Simulation summary

Calculations on AgSc7B24O48 (P1) with r2SCAN yield a formation energy of -2.7 eV per atom.

Calculations on trifluorosulfonium tetrafluoroborate ((SF3)(BF4)) (Pnma) with r2SCAN+rVV10 yield a density of 2.63 g/cm³, an energy above competing phases of -33 meV/atom and a cohesive energy of 4.12 eV/atom.